Q: What does DFT-r2SCAN give for neutral antisite Hf on the Sc sublattice (Hf_Sc) in Sc2HfZn6 [No. 191] (27 atoms per supercell)?
A: The mean outward shift of the defect site's first shell of neighbours is -0.017 Å and the largest shift of a host atom is 0.029 Å.